First-principles data

r²SCAN predicts that a (110) slab of LaPa3N4 [Cmmm] has a surface energy of 1.6 J/m². r²SCAN gives a (101) slab of GeSi2O6 [C2/c] a surface energy of 1.1 J/m². r²SCAN predicts that a (0001) slab of Sn2Te2Se [R-3m] has a surface energy of 0.1 J/m². r²SCAN predicts that the (10-2) surface of Cr2Te4O11 [P21] has a surface energy of 0.7 J/m². r²SCAN gives a (100) slab of RhSnCl5 [P21] a surface energy of 0.0 J/m². r²SCAN predicts that a (10-10) slab of Y3Zr2Sn3 [P63/mcm] has a surface energy of 1.3 J/m². r²SCAN gives the (103) surface of Hf2Ta4Rh7Sb7 [P1] (remark: may be polar) a surface energy of 1.8 J/m². r²SCAN predicts that a (10-17) slab of Sc2SiTe [R-3m] has a surface energy of 0.8 J/m².